Within DFT (r2SCAN), MgGa2SnN4 [#82] is found to have a net magnetization of 0.00 μB/atom. As measured, Zn2TiO4 (cubic inverse spinel, Fd-3m) has an optical gap of 3.44 eV (direct Tauc plot, phase assigned within multiphase powder, diffuse reflectance Tauc plot). tetragonal Zn2TiO4 (start: r²SCAN) was studied in G0W0@r²SCAN, where its smallest direct energy gap from single-shot GW with r²SCAN orbitals and eigenvalues equals 4.62 eV and its E_g,dir − E_g (G0W0 on r2SCAN) equals 0.00 eV. BaIn2Te2S2 [#66] was studied in an optimally tuned hybrid (PBE-based, with a spin-orbit correction), where its calculated band gap indirectness (E_dir − E_g) from the optimally tuned hybrid equals 0.25 eV. LaFe2Al2B [#123] was studied in DFT (r2SCAN), where its shear modulus equals 78 GPa and its Young's modulus equals 184 GPa. Within r²SCAN+rVV10, Y7Sn3C2 [#139] is found to have a shear modulus of 51 GPa and a Young's modulus of 127 GPa. Y2Zr3Ge4 [#62] was studied in r²SCAN+rVV10, where its B_0 equals 107 GPa. Mg2Ag6Ga [#136] was studied in r²SCAN+rVV10, where its shear modulus equals 25 GPa and its Young's modulus equals 70 GPa. Within DFT (r2SCAN), Ca2Pt7InAs3 [#119] is found to have a volume of 18.4 Å^3/atom.